Calculations on NiAs(10$\bar{1}$0) [P6$_3$/mmc]/MoSe$_2$(0001) [P6$_3$/mmc] with r²SCAN+rVV10 (remark: this method failed a lab check: work of separation) yield an interfacial work of separation of 0.38 J m⁻². Calculations on Se substituting for Si at the C49-TiSi$_2$(021)/Si(110) interface (areal density 1.19 × 10¹⁴ cm⁻²) with r²SCAN (remark: another sort of site lies lower; an idealized interface; this method failed its lab check) yield a ΔΦ$_{Bn}$ (doped − undoped) of -0.23 eV. With r²SCAN+rVV10, we obtain for the Ir(111)–zircon-structured ZrSiO$_4$(100) interface (remark: this method failed a lab check: a work of adhesion's change between two substrates) an interfacial work of separation of 1.09 J m⁻², a work of adhesion (capped at twice the metal surface energy) of 1.09 J m⁻² and a contact angle of 129 deg. Calculations on R-3c Al2O3(0001) on monolayer WS2 with r²SCAN+rVV10 (remark: this method missed its lab check) yield a total (electronic + ionic) dielectric constant of the film's bulk phase along the interface normal of 11.2 and a bulk ε$_∞$,zz of the film material (z along the film normal) of 3.08. With r²SCAN+rVV10, we obtain for ScPt$_3$(111) [Pm$\bar{3}$m]/W$_5$Si$_3$(101) [I4/mcm] an interfacial work of separation of 4.18 J m⁻², a d$_{min}$ (film–substrate) of 2.39 Å and a work function of ScPt$_3$ minus that of W$_5$Si$_3$ of 0.23 eV. With HSE06+SOC, we obtain for Al$_{0.5625}$Ga$_{0.4375}$As/AlAs grown on GaAs(001) a CBO (AlAs relative to Al$_{0.5625}$Ga$_{0.4375}$As) of -0.243 eV, a VBO (Al$_{0.5625}$Ga$_{0.4375}$As relative to AlAs) of 0.258 eV, a calculated bandgap of Al$_{0.5625}$Ga$_{0.4375}$As of 1.956 eV and a calculated bandgap of AlAs of 1.971 eV. With r²SCAN+rVV10 with HSE06 band edges, we obtain for R-3m CaGa2As2(20-25) on R3m InSe(0001) a VBO (CaGa$_2$As$_2$ relative to InSe) of 1.50 eV and a CBO (CaGa$_2$As$_2$ relative to InSe) of 0.78 eV. With r²SCAN+rVV10, we obtain for MgB$_4$(101) [Pnma]/GeTe(11$\bar{2}$0) [R3m] an interfacial work of separation of 1.56 J m⁻², a d$_{min}$ (film–substrate) of 2.10 Å and an interface dipole potential step ΔV of -1.66 eV. Calculations on Si$_{0.375}$Ge$_{0.625}$/Si$_{0.53125}$Ge$_{0.46875}$ grown on Si(001) with HSE06+SOC yield a CBO (Si$_{0.53125}$Ge$_{0.46875}$ relative to Si$_{0.375}$Ge$_{0.625}$) of -0.062 eV, a VBO (Si$_{0.375}$Ge$_{0.625}$ relative to Si$_{0.53125}$Ge$_{0.46875}$) of 0.169 eV, a calculated bandgap of Si$_{0.375}$Ge$_{0.625}$ of 0.693 eV and a calculated bandgap of Si$_{0.53125}$Ge$_{0.46875}$ of 0.799 eV. With r²SCAN+rVV10 with HSE06 band edges, we obtain for P4/mmm MnIr(110) on Pnma CuSbS2(001) (remark: this method failed a lab check: a barrier's change between two metals on one substrate) a barrier height Φ$_{Bn}$ of 0.88 eV and a barrier height Φ$_{Bp}$ of 0.76 eV. With r²SCAN with HSE06 band edges, we obtain for RuSb/AlN(000$\bar{1}$) (remark: this method failed its lab check) a barrier height Φ$_{Bn}$ of 3.30 eV and a barrier height Φ$_{Bp}$ of 2.30 eV. With r²SCAN with HSE06 band edges, we obtain for the interface between largely disordered Sr and Al$_2$O$_3$, with 7 interfacial O atoms per nm² (remark: a learned potential made the glass; doubtful) a barrier height Φ$_{Bp}$ of 5.293 eV.